At the r2SCAN+U level, TlPuO4 [P21/c] shows a dNN(Pu–O) of 1.82 Å and a dNN(Tl–O) of 2.75 Å.
According to r2SCAN+rVV10, Y5GeTe5 [C2/m] has a dNN(Y–Ge) of 2.87 Å and a dNN(Y–Te) of 3.01 Å.
According to r2SCAN+rVV10, Cs₂NaPbP₂ [#72] has a dNN(Pb–P) of 2.82 Å, a dNN(Na–P) of 2.96 Å and a dNN(Cs–P) of 3.69 Å.
According to DFT (r2SCAN), LaCoCuGa2 [P4/nmm] has a dNN(Co–Ga) of 2.38 Å, a dNN(Cu–Ga) of 2.55 Å and a dNN(La–Cu) of 3.14 Å.